Simulation summary

Within rev-vdW-DF2, the band of the antisymmetric deformation of CH3 bonded to Si (6 modes per cell) at the reacting site before the step O-SiMe3* + ZrCp(NMe2)3 → O-Zr(C5H5)(NMe2)2* + SiMe3(NMe2) (earlier: SiMe3(NMe2) binds at O-H and loses NMe2 as HNMe2) on alpha-cristobalite SiO$_{2}$ (101) surface carrying 4.9 × 10¹⁴ single silanols/cm² (simulation cell of 1.6 nm²) (remark: such values missed their lab check in r2SCAN+rVV10) is found to have an ω$_{harm}$ (intensity-weighted mean) of 1414 cm^-1.